Computed values

We ran PET-OMat-S (machine-learned potential) on Ni4S (P-421c) and found that its bulk modulus B$_0$ is 170 GPa.